Computed values

wurtzite Al0.75Sc0.25N alloyed with Y at 8.33% of the cation sites, (0001) film at -1% biaxial strain, one quasi-random Al32Sc12Y4N48 cell, lowest unconstrained path found for polarization reversal in 48 formula units / r²SCAN (remark: not checked against measurements) / switching barrier: 63.0 meV per formula unit